DFT-r2SCAN gives Ag2Zn3F8 (space group C2/m) an Ag 4d orbital occupancy per atom of 9.9, an occupied Ag 4d band centre relative to the VBM of -0.83 eV, a Zn 3d orbital occupancy per atom of 10, an occupied Zn 3d band centre relative to the VBM of -4.24 eV, a F 2p orbital occupancy per atom of 5.8 and an occupied F 2p band centre relative to the VBM of -3.94 eV.
DFT-HSE06 predicts that Fe2VTe3 (space group P2_1/m) has a computed VBM–CBM gap of 0.00 eV.
DFT-r2SCAN gives LaCuGa3 (space group I4mm) an ε″ (interband, 0.5 eV) of 58, an ε″ (interband, 0.75 eV) of 49, an ε″ (interband, 1 eV) of 39, an ε″ (interband, 1.25 eV) of 28, an ε″ (interband, 1.5 eV) of 24 and an ε″ (interband, 2 eV) of 27.
DFT-r2SCAN predicts that MnGaGe (space group P4/nmm) has a K0 of 76 GPa.
DFT-r2SCAN gives InSn4 (space group Cmmm) an electric field gradient (EFG) Vzz at indium nuclei of -6.42 ×10²¹ V/m², an electric field gradient asymmetry η at the indium nucleus of 0.04, an abs(CQ) for In of 120 MHz and an In NQR frequency ν_NQR (highest line) of 20.0 MHz.
DFT-r2SCAN predicts that Hf2MnRu (space group P4/mmm) has an electric field gradient (EFG) Vzz at hafnium nuclei of -11.3 ×10²¹ V/m², an electric field gradient asymmetry η at the hafnium nucleus of 0.53, an abs(CQ) for Hf of 921 MHz, a Hf NQR frequency ν_NQR (highest line) of 192 MHz, an electric field gradient (EFG) Vzz at manganese nuclei of 0.64 ×10²¹ V/m² and an electric field gradient asymmetry η at the manganese nucleus of 0.00.
DFT-r2SCAN gives LaCoN3 (space group P-1) an elastic constant C24 of -10.4 GPa, an elastic constant C25 of -2.2 GPa, an elastic constant C26 of -15.4 GPa, an elastic constant C34 of -0.6 GPa, an elastic constant C35 of -40.7 GPa and an elastic constant C36 of 7.1 GPa.
DFT-r2SCAN predicts that Co3MnTe4 (space group P-43m) has a Co 3d orbital occupancy per atom of 7.6, a barycentre of the filled part of the Co 3d band referenced to the Fermi energy of -2.88 eV, a Mn 3d orbital occupancy per atom of 5.6, a barycentre of the filled part of the Mn 3d band referenced to the Fermi energy of -3.14 eV, a Te 5s orbital occupancy per atom of 1.9 and a barycentre of the filled part of the Te 5s band referenced to the Fermi energy of -11.57 eV.
r2SCAN+U shifted to the HSE06 gap predicts that Ce2SiO4Se (space group Pbcm) has a refractive index in the long-wavelength limit of 2.08, an optical permittivity ε_opt of 4.33, a RI at 589 nm of 2.13, a long-wavelength refractive-index anisotropy of 0.050, a Δn(589 nm) of 0.048 and an Abbe number (νd) of 28.
r2SCAN+rVV10 gives C30H26F8S2 (space group P-1) a formation enthalpy of -0.30 eV/atom.
DFT-r2SCAN gives Sc2Mg2Pd (space group I4/mmm) an elastic constant C11 of 114 GPa, an elastic constant C12 of 40.2 GPa, an elastic constant C13 of 45.6 GPa, an elastic constant C33 of 75.0 GPa, an elastic constant C44 of 49.9 GPa and an elastic constant C66 of 32.4 GPa.
r2SCAN+rVV10 predicts that Hg2CrF2 (space group P4/mbm) has a Cr-site μ_spin magnitude (incl. SOC) of 2.96 μB.